Computed values

compound; symmetry; method; remark; enthalpy of mixing ΔH_mix from the Pm end members WMo₃Se₂Te₆ and WMo₃S₂Te₆ [meV atom⁻¹]
WMo3SeSTe6; Pm; SCAN; doubtful: it includes the strain energy of another functional's geometry; -0.695